Calculated properties

When NiGa on InAlP2(001) is calculated with r²SCAN, the interface energy per unit area is 0.700 J m-2.
When β-AlGaO3/β-Al0.5Ga1.5O3 on β-Ga2O3(010) is calculated with a dielectric-dependent hybrid with spin–orbit coupling (remark: this method failed a lab check: barrier for holes), the valence band offset of β-AlGaO3 with respect to β-Al0.5Ga1.5O3 is -0.0777 eV.